At the HSE06 with 30% exact exchange level, chalcopyrite copper gallium disulfide (share: 30) shows a HSE06 band gap with 30% exact exchange of 2.47 eV. Experiment gives CuGaS2 (I-42d) a band gap of 2.33 eV.
According to HSE06 with 30% exact exchange, KCaBi in #129 (share: 30) has a HSE06 band gap with 30% exact exchange of 1.51 eV.